DFT results

Task: estimate the r²SCAN+U result for Mo3Ca2O8 [No. 2].
Answer: electron effective mass m_e* (5° off the b-axis) 8.5 m_e and conduction-band effective mass at 23° from [10−1] 40 m_e

Q: What does r2SCAN meta-GGA give for RhWTa2 [No. 123]?
A: The electronic density of states at the Fermi level N(E_F) is 0.65 per eV per atom.

Task: estimate the r2SCAN meta-GGA result for praseodymium oxytelluride [No. 139].
Answer: modulus of rigidity (G) 37.2 GPa, Young's modulus 95.9 GPa, Poisson ratio (ν) 0.29, theoretical density 6.68 g/cm3, bulk modulus under hydrostatic loading 74.9 GPa and universal anisotropy index A^U 1.1

Q: What does r2SCAN meta-GGA give for Mg7IrPt2 [P3m1]?
A: The avg. Bader charge (Mg) is 1.52 e, the avg. Bader charge (Ir) is -4.00 e and the avg. Bader charge (Pt) is -3.32 e.

Task: estimate the r2SCAN meta-GGA result for Al2MgSiN4 [No. 121].
Answer: energy separation ΔE to the next valence band 0.21 eV

Q: What does r2SCAN meta-GGA give for Zn6Ag5Y3 [No. 71]?
A: The electronic density of states at the Fermi level N(E_F) is 0.45 per eV per atom.

Task: estimate the r²SCAN+rVV10 result for MnKP2Se7 [No. 1].
Answer: mean atomic volume 26.6 Å³ per atom

Task: estimate the r2SCAN meta-GGA result for Cu2NiSnSe4 [C2].
Answer: B_0 64 GPa

Task: estimate the r2SCAN meta-GGA result for Rh2BiO5 [No. 62].
Answer: ⟨V_Bader⟩(Bi) 15.8 Å^3, ⟨V_Bader⟩(Rh) 11.4 Å^3 and ⟨V_Bader⟩(O) 10.6 Å^3

Task: estimate the r2SCAN meta-GGA result for Ni2TiSr [No. 123].
Answer: ε″ (interband, 0.5 eV) 52, ε″ (interband, 0.75 eV) 54, ε″ (interband, 1 eV) 34, ε″ (interband, 1.25 eV) 23, ε″ (interband, 1.5 eV) 20 and ε″ (interband, 2 eV) 17

Task: estimate the r2SCAN meta-GGA result for GaZn [No. 12].
Answer: zinc 3d density of states at the Fermi energy per eV per zinc atom 0.010, gallium 4s density of states at the Fermi energy per eV per gallium atom 0.080 and gallium 4p density of states at the Fermi energy per eV per gallium atom 0.30

Task: estimate the r2SCAN meta-GGA result for Sn2CuBa [No. 65].
Answer: volume-specific absorption cross-section σ_abs/V of a small sphere in H₂O (400–700 nm) 20 μm²/μm³ and volume-specific absorption cross-section σ_abs/V of a small sphere in H₂O (700–1350 nm) 7.6 μm²/μm³